{"compound": "AgAl", "space_group": "P213", "method": "r²SCAN", "density [g/cm³]": 6.746, "mean distance to the nearest neighbour [Å]": 2.647, "lattice constant a [Å]": 5.102, "mean distance from the Ag site to its 13 nearest neighbours [Å]": 2.924}
{"compound": "BiCN2F", "space_group": "Cmcm", "method": "PBEsol", "density [g/cm³]": 7.058, "mean distance to the nearest neighbour [Å]": 1.683, "lattice constant a [Å]": 3.686, "lattice constant b [Å]": 9.302, "lattice constant c [Å]": 7.355, "mean distance from the Bi site to its 9 nearest neighbours [Å]": 2.574}
{"compound": "CdScSbS", "space_group": "R3m", "method": "PBEsol", "density [g/cm³]": 4.412, "mean distance to the nearest neighbour [Å]": 2.574, "lattice constant a [Å]": 4.313, "lattice constant c [Å]": 21.81, "mean distance from the Sc site to its 4 nearest neighbours [Å]": 2.698}
{"compound": "Mg3La3Pt2Ag", "space_group": "P-62m", "method": "r²SCAN", "density [g/cm³]": 7.533, "mean distance to the nearest neighbour [Å]": 2.954, "lattice constant a [Å]": 7.767, "lattice constant c [Å]": 4.167, "mean distance from the Ag site to its 6 nearest neighbours [Å]": 2.806}
{"compound": "Ba2RuNbO6", "space_group": "P4/mmm", "system": "P4/mmm ordering, 67% unlike pairs", "method": "r²SCAN", "density [g/cm³]": 7.005, "mean distance to the nearest neighbour [Å]": 2.172}
{"compound": "PtAuS2", "space_group": "P2/m", "method": "r²SCAN", "density [g/cm³]": 9.640, "mean distance to the nearest neighbour [Å]": 2.330, "lattice constant a [Å]": 6.767, "lattice constant b [Å]": 3.554, "lattice constant c [Å]": 7.346, "β of the conventional cell [°]": 117.2}
{"compound": "TiSiSe", "space_group": "P4/nmm", "method": "PBEsol", "density [g/cm³]": 5.445, "mean distance to the nearest neighbour [Å]": 2.569, "lattice constant a [Å]": 3.467, "lattice constant c [Å]": 7.860, "mean distance from the Ti site to its 9 nearest neighbours [Å]": 2.670}
{"compound": "Ag5Si", "space_group": "C2/m", "method": "r²SCAN", "density [g/cm³]": 9.286, "mean distance to the nearest neighbour [Å]": 2.639, "lattice constant a [Å]": 9.351, "lattice constant b [Å]": 4.404, "lattice constant c [Å]": 5.637, "β of the conventional cell [°]": 119.0}